Compound & Space group & Functional & Result \\
\hline
Ba-Ta-Ag compound BaTaAg & Pmma, No. 51 & r2SCAN & mass per unit volume 7.85 g/cm³; energy above the lowest-energy combination of other phases 96 meV atom⁻¹; cohesive energy (E$_{coh}$) 4.37 eV atom⁻¹; DOS(E$_F$) 0.94 per eV per atom \\
K3BaY3Te7 & P3m1 & r2SCAN & shear modulus G 17 GPa; Young's modulus of elasticity 43 GPa \\